Calculated properties

Crystal & System & Method & Remark & Dissociation energy at 0 K [eV] \\
\hline
loss of CH3 from gas-phase CH3CF2⁺ to form CF2⁺ & parent molecule: 1,1-difluoroethyl radical & ωB97M-V//ωB97X-D3(BJ) & not checked against measurements & 6.27 \\
gas-phase dissociation GeCl2(SMe2)⁺ → GeCl(SMe2)⁺ + Cl & - & ωB97M-V//ωB97X-D3(BJ) & not checked against measurements & 1.89 \\
gas-phase dissociation SnMe(SiH3)⁺ (rearranged) → Sn(SiH3)⁺ + CH3 & - & ωB97M-V//ωB97X-D3(BJ) & not checked against measurements & 2.36 \\
I loss from LuI3⁺ to give LuI2⁺ in the gas phase & - & ωB97M-V//ωB97X-D3(BJ) & not checked against measurements & 1.33 \\
gas-phase dissociation Hf(NEt2)2⁺ (rearranged) → Hf(NEt2)⁺ + NEt2 & - & ωB97M-V//ωB97X-D3(BJ) & not checked against measurements & 4.27 \\
IrOBr3⁺ → Br⁺ + IrOBr2 in the gas phase & - & ωB97M-V//ωB97X-D3(BJ) & not checked against measurements & 3.62 \\
F loss from ScFCl2⁺ to give ScCl2⁺ in the gas phase & - & ωB97M-V//ωB97X-D3(BJ) & not checked against measurements & 2.95 \\
F loss from HfF2Cl⁺ to give HfFCl⁺ in the gas phase & - & ωB97M-V//ωB97X-D3(BJ) & not checked against measurements & 6.41 \\
TaO2Br⁺ → O⁺ + TaOBr in the gas phase & - & ωB97M-V//ωB97X-D3(BJ) & not checked against measurements; a ground state's spin is unsure & 10.27 \\
the gas-phase dissociation AlCl3(NCMe)⁺ → AlCl2(NCMe) + Cl⁺ & NCMe: acetonitrile & ωB97M-V//ωB97X-D3(BJ) & not checked against measurements & 8.54 \\
gas-phase dissociation CoEt(CO)3⁺ → CoEt(CO)2⁺ + CO & - & ωB97M-V//ωB97X-D3(BJ) & not checked against measurements; far from the other functionals; the double hybrid and the other functionals disagree & 0.75 \\
gas-phase dissociation Mo(tBu)F5⁺ (in loosely held pieces) → MoF5 + tBu⁺ & - & ωB97M-V//ωB97X-D3(BJ) & not checked against measurements & 0.37 \\
F loss from AlF(OH)⁺ to give Al(OH)⁺ in the gas phase & - & ωB97M-V//ωB97X-D3(BJ) & not checked against measurements & 5.65 \\
the gas-phase dissociation GeCl3(NSi2H6)⁺ → GeCl3 + NSi2H6⁺ (rearranged) & - & ωB97M-V//ωB97X-D3(BJ) & not checked against measurements & 0.08 \\
the gas-phase dissociation Mo(NH2)2⁺ → Mo(NH2) + NH2⁺ & - & ωB97M-V//ωB97X-D3(BJ) & not checked against measurements; a structure keeps a stray imaginary mode & 7.87 \\
the gas-phase dissociation Al(NEt2)3⁺ → Al(NEt2)2 + NEt2⁺ (rearranged) & - & ωB97M-V//ωB97X-D3(BJ) & not checked against measurements & 2.10 \\
gas-phase dissociation MoCl3(NEtMe)⁺ → MoCl3⁺ + NEtMe & - & ωB97M-V//ωB97X-D3(BJ) & not checked against measurements & 4.32 \\
the gas-phase dissociation InCpCl2⁺ (rearranged) → InCpCl + Cl⁺ & - & ωB97M-V//ωB97X-D3(BJ) & not checked against measurements & 8.26 \\
the gas-phase dissociation H2Se⁺ → SeH + H⁺ & - & ωB97M-V//ωB97X-D3(BJ) & not checked against measurements & 6.97 \\
gas-phase bond cleavage in VOBr3⁻ yielding VBr3 + O⁻ & - & ωB97M-V//ωB97X-D3(BJ) & not checked against measurements; unsure, as CCSD(T) disagrees; the double hybrid and the other functionals disagree & 7.54 \\
gas-phase dissociation GaMe2(OiPr)⁺ → GaMe(OiPr) + CH3⁺ & - & ωB97M-V//ωB97X-D3(BJ) & not checked against measurements & 4.34 \\
gas-phase dissociation GaCl3(OMe2)⁺ → GaCl2(OMe2) + Cl⁺ & - & ωB97M-V//ωB97X-D3(BJ) & not checked against measurements & 7.23 \\
Cl loss from SnClBr⁺ to give SnBr⁺ in the gas phase & - & ωB97M-V//ωB97X-D3(BJ) & not checked against measurements & 1.28 \\
ScCl2I⁻(g) → ScClI⁻(g) + Cl(g) & - & ωB97M-V//ωB97X-D3(BJ) & not checked against measurements & 5.47 \\
the gas-phase dissociation RuF2Cl⁻ → RuF2⁻ + Cl & - & ωB97M-V//ωB97X-D3(BJ) & not checked against measurements & 3.60 \\
gas-phase dissociation Zr(NH2)2(NMe2)2⁺ → Zr(NH2)(NMe2)2⁺ + NH2 & - & ωB97M-V//ωB97X-D3(BJ) & not checked against measurements & 2.65 \\
gas-phase dissociation InMe(OH2)⁻ (in loosely held pieces) → In(OH2)⁻ (as loosely held pieces) + CH3 & - & ωB97M-V//ωB97X-D3(BJ) & not checked against measurements & 2.08 \\
CHCl2I⁺ → H⁺ + CCl2I in the gas phase & - & ωB97M-V//ωB97X-D3(BJ) & not checked against measurements & 7.63 \\
gas-phase dissociation Ru(allyl)2(CO)⁺ → Ru(allyl)(CO) + allyl⁺ & - & ωB97M-V//ωB97X-D3(BJ) & not checked against measurements & 4.04 \\
the gas-phase dissociation TiCl(NH3)⁻ → TiCl⁻ + NH3 & - & ωB97M-V//ωB97X-D3(BJ) & not checked against measurements; spin-contaminated & 0.55 \\
gas-phase bond cleavage in AlBrI⁻ yielding AlI + Br⁻ & - & ωB97M-V//ωB97X-D3(BJ) & not checked against measurements & 1.65 \\
gas-phase dissociation SnMe3(OCH2CF3)⁺ → SnMe3 + OCH2CF3⁺ (rearranged) & - & ωB97M-V//ωB97X-D3(BJ) & not checked against measurements & 2.68 \\